Crystal  Symmetry  System  Theory  Remark  Migration energy for vacancy-mediated O diffusion along the most favorable pathway [eV]
downeyite (SeO2)  -  ion: O, by: vacancy, directions: 1  r²SCAN+rVV10 (on a learned potential's structures, which DFT didn't relax again where its forces were small, with any size correction from that potential's own relaxations)  -  0.61
TiV2O6  Cm, No. 8  -  r²SCAN+U (on a learned potential's structures, which DFT didn't relax again where its forces were small, with any size correction from that potential's own relaxations)  -  1.12
Cu3HfTa3O11  R-3c, No. 167  ion: O, by: vacancy, directions: 1  r²SCAN+U (on a learned potential's structures, which DFT didn't relax again where its forces were small, with any size correction from that potential's own relaxations)  here with no correction for the supercell's size  0.23
pyrochlore Ca2Ta2O7  -  ion: O, by: vacancy, directions: 1  r²SCAN (on a learned potential's structures, which DFT didn't relax again where its forces were small, with any size correction from that potential's own relaxations)  -  2.75
BaLa2O4  R-3m, No. 166  ion: O, by: vacancy, directions: 1  r²SCAN+U (on a learned potential's structures, which DFT didn't relax again where its forces were small, with any size correction from that potential's own relaxations)  -  0.70
LiAlCr2V2O8  Imm2, No. 44  ion: O, by: vacancy, directions: 1  r²SCAN+U (on a learned potential's structures, which DFT didn't relax again where its forces were small, with any size correction from that potential's own relaxations)  here with no correction for the supercell's size  2.80
andalusite-type Al2GeO5  -  -  r²SCAN (on a learned potential's structures, which DFT didn't relax again where its forces were small, with any size correction from that potential's own relaxations)  -  1.21
beta-Li2TiO3  C2/c  ion: O, by: vacancy, directions: 1  r²SCAN (on a learned potential's structures, which DFT didn't relax again where its forces were small, with any size correction from that potential's own relaxations)  -  1.27
BiRhTeO6  P-31c, No. 163  ion: O, by: vacancy, directions: 1  r²SCAN (on a learned potential's structures, which DFT didn't relax again where its forces were small, with any size correction from that potential's own relaxations)  -  1.60
Ba3Cu3Sc4O12  I4/mcm  -  r²SCAN+U (on a learned potential's structures, which DFT didn't relax again where its forces were small, with any size correction from that potential's own relaxations)  here with no correction for the supercell's size  1.05
Cu2Mg7O9  I4/mmm, No. 139  ion: O, by: vacancy, directions: 1  r²SCAN+U (on a learned potential's structures, which DFT didn't relax again where its forces were small, with any size correction from that potential's own relaxations)  here with no correction for the supercell's size  3.11
Ba4Al6O13  I-43m  ion: O, by: vacancy, directions: 1  r²SCAN (on a learned potential's structures, which DFT didn't relax again where its forces were small, with any size correction from that potential's own relaxations)  -  3.82
Sb2SiO5  C2/c, No. 15  ion: O, by: vacancy, directions: 1  r²SCAN (on a learned potential's structures, which DFT didn't relax again where its forces were small, with any size correction from that potential's own relaxations)  -  1.33
Bi2O3  Pa-3, No. 205  ion: O, by: vacancy, directions: 1  r²SCAN (on a learned potential's structures, which DFT didn't relax again where its forces were small, with any size correction from that potential's own relaxations)  -  0.44
ilmenite CdTiO3  R-3  ion: O, by: vacancy, directions: 1  PBEsol (on a learned potential's structures, which DFT didn't relax again where its forces were small, with any size correction from that potential's own relaxations)  -  0.77